Computed values

- diamond cubic Si (Fd-3m), Al on Si's site next to S on Si's site, charge 0, spin 1/2, about Cs symmetry, nucleus: Si with 3 Si at 2.32 Å, with the most spin: PBEsol on HSE06 geometries N↑ − N↓ in the atom's Voronoi cell 0.244 electrons
- o-HfO<sub>2</sub> (Pca2<sub>1</sub>), C at the O position adjacent to an O vacancy (CO–VO), charge -1, spin 1/2, on the O site with 3 Hf at a mean 2.10 Å and the O site with 4 Hf at a mean 2.18 Å, about C1 symmetry, nucleus: Hf with 5 O at 2.09 to 2.22 Å and 1 C at 2.10 Å, 3.91 Å from the atom with the most spin: HSE06 (remark: this charge is never the stable one; the electron may be partly the host's own) N↑ − N↓ in the atom's Voronoi cell 0.136 electrons, spin-up minus spin-down s occupation in the atom's PAW sphere 0.001 electrons, p-projected spin magnetization within the atom's PAW sphere 0.003 electrons, N<sub>d</sub>↑ − N<sub>d</sub>↓ in the atom's PAW sphere 0.054 electrons
- Si<sub>2</sub>N<sub>2</sub>O (Cmc2<sub>1</sub>), oxygen divacancy (VO–VO), charge -1, spin 1/2, about Cs symmetry, nucleus: Si with 1 O at 1.64 Å and 3 N at 1.72 to 1.74 Å, 3.07 Å from the atom with the most spin, mean of 2 alike: PBEsol on HSE06 geometries N↑ − N↓ in the atom's Voronoi cell 0.003 electrons
- beta-Si3N4 (P63/m), C on Si's site, charge -1, spin 1/2, about C1 symmetry, nucleus: Si with 4 N at 1.72 to 1.74 Å, 2.52 Å from the atom with the most spin: DD-PBE0 on HSE06 geometries (remark: this charge is never the stable one) N↑ − N↓ in the atom's Voronoi cell 0.034 electrons
- 4H-SiC (P6<sub>3</sub>mc), Si-on-C antisite defect adjacent to a C vacancy (SiC–VC), 4H polytype, charge +1, spin 1/2, on the quasi-cubic site of C and the quasi-cubic site of C, about C1 symmetry, nucleus: Si with 3 C at 1.85 to 1.89 Å, 3.2 Å from the atom with the most spin: DD-PBE0 on HSE06 geometries N↑ − N↓ in the atom's Voronoi cell 0.163 electrons
- monoclinic ZrO2 (P21/c), vacancy of O, charge +1, spin 1/2, on the O site with 3 Zr at a mean 2.09 Å, about C1 symmetry, nucleus: Zr with 6 O at 2.05 to 2.17 Å, 4.15 Å from the atom with the most spin: HSE06 N↑ − N↓ in the atom's Voronoi cell 0.177 electrons, spin-up minus spin-down s occupation in the atom's PAW sphere 0.014 electrons, p-projected spin magnetization within the atom's PAW sphere 0.005 electrons, N<sub>d</sub>↑ − N<sub>d</sub>↓ in the atom's PAW sphere 0.052 electrons, atomic f spin population ρ<sub>f</sub> (PAW sphere) 0.001 electrons
- α-quartz SiO2 (P3221), B on Si's site, charge +1, spin 1, about C2 symmetry, nucleus: Si with 4 O at 1.60 to 1.66 Å, 3.55 Å from the atom with the most spin, mean of 2 alike: r2SCAN on HSE06 geometries (remark: a lower, rearranged state exists; HSE06, which gave the structure, may spread the hole too far) N↑ − N↓ in the atom's Voronoi cell -0.002 electrons
- bixbyite Y<sub>2</sub>O<sub>3</sub>, N at the O position (NO), charge 0, spin 1/2, about C1 symmetry, nucleus: Y with 5 O at 2.24 to 2.35 Å and 1 N at 2.32 Å, 2.32 Å from the atom with the most spin: DD-PBE0 on HSE06 geometries N↑ − N↓ in the atom's Voronoi cell -0.003 electrons